HfO$_6$Sr$_2$Zr (I4/m) by hybrid DFT (HSE06) -> computed smallest direct gap 5.419 eV
AsI$_2$RbSr$_2$ (P$\bar{6}$m2) by HSE06@PBE -> computed smallest direct gap 1.516 eV
2H-AlP by HSE03 -> computed smallest direct gap 2.965 eV [observed: AlP (F-43m): smallest direct gap = 3.6 eV (298 K, at zone centre)]
CdS$_2$Se$_2$Zn$_3$ (P3m1), [1$\bar{1}$00] axis strained by +2.4%, remaining dimensions unchanged by r2SCAN0 -> computed smallest direct gap 2.680 eV
Cd2InVO6 (C2/m), -2% uniaxial strain along [001] by DFT-PBE -> computed smallest direct gap 1.328 eV
Ge$_4$SSe$_3$ (Pm), (001) biaxial strain, ε = -1% by vdW-DF-cx -> computed smallest direct gap 0.822 eV
S$_6$Sb$_2$TiZn (R3) by DFT-PBEsol -> computed smallest direct gap 0.796 eV
GeO$_4$Sn (Pmn2$_1$) by PBE+U -> computed smallest direct gap 0.430 eV